* three-step thermal Rh ALD (Rh(acac)3 → O3 → H2) on Rh(111), doses: 10 Pa for 2 s then 100 Pa for 10 s then 100 Pa for 10 s, with 5 s purges, acac: acetylacetonate: a mean-field microkinetic model on optB88-vdW//rev-vdW-DF2 (worse than guessing on published processes) (remark: this model missed its lab check; the model has no sink for the precursor's carbon, so any that stays limits growth; no growth of Rh; that may be false, as this functional puts deposition too far uphill) net Rh growth per cycle (100 °C) 0.044 atoms/nm²